Simulation summary

* orthorhombic O₂PbTiZr (No. 63): PBEsol+SOC net magnetic moment 0.19 μB/atom
* CoSn2I6 (C2/m), on the lattice of CoPb2I6: rVV10 net magnetic moment 0.33 μB/atom
* cubic Au₃Cr (No. 221): DFT (LDA) net magnetic moment 1.12 μB/atom
* monoclinic CoCu₂S₄Si (No. 7): DFT-HSE06 (remark: not the ground state) net magnetic moment 0.38 μB/atom
* hexagonal Ti₂Zn (No. 194), on the lattice of Ti2Al: r2SCAN+D3(BJ) (remark: doubtful: the cells may be in different spin or electronic states, so their differences needn't come from the stated change) net magnetic moment 0.67 μB/atom
* rhombohedral BiFeO₃ (No. 161), -1.5% uniaxial strain along [0001], other dimensions held: TM (remark: doubtful: the cell isn't fully relaxed) net magnetic moment 0.00 μB/atom; vs experiment: BiFeO3 (perovskite): saturation moment per atom 0.01 μB (in a saturating field, 5 K, weak ferromagnetism of canted antiferromagnet, epitaxial film, SQUID magnetometry)
* tetragonal Co₄Si (No. 87), -1% uniaxial strain along [001]: DFT-PBEsol net magnetic moment 0.82 μB/atom
* full-Heusler AlCo₂Fe, -2% biaxial strain in the (001) plane: LDA (VWN) net magnetic moment 1.20 μB/atom; vs experiment: unstrained AlCo2Fe (Heusler, Fm-3m): saturation moment per atom 1.3 μB (polycrystal, 4.2 K, SQUID magnetometry)
* RuNiGaSi (Pmmm), on the lattice of RuNiGaAl: DFT-r2SCAN net magnetic moment 0.00 μB/atom
* orthorhombic F₆NO₂Pd (No. 65), at 1.5 GPa: DFT-PBEsol net magnetic moment 0.09 μB/atom
* CdI2-type I₂V (No. 164), -1.5% uniaxial strain along [1-100]: r2SCAN+D3(BJ) net magnetic moment 1.00 μB/atom
* Hf2Mn3Fe (R-3m), -1% uniaxial strain along [0001]: DFT-HSE06 net magnetic moment 1.82 μB/atom
* Mg6NbV2Pb3 (C2/m): r2SCAN+SOC net magnetic moment 0.31 μB/atom
* hexagonal BiCePd (No. 194): DFT (LDA) net magnetic moment 0.32 μB/atom
* orthorhombic CrNi₅ (No. 65), on the lattice of WNi5: DFT-HSE06 (remark: doubtful: the cell isn't fully relaxed) net magnetic moment 1.28 μB/atom
* tetragonal MoPt₆Ti (No. 123): DFT-HSE06 net magnetic moment 0.28 μB/atom